| Crystal | Case | Method | Shortest Sn···O contact between neighbouring molecules [Å] |
|---|---|---|---|
| solid MnSn(C12H26N2)(C5H5)(CO)2 (C12H26N2 has SMILES CC([N-]C(C)(C)C)C(C)[N-]C(C)(C)C) | ordered representation of a disordered molecular crystal, in space group P21/c, primitive cell containing 4 formula units | rev-vdW-DF2 | 3.45 |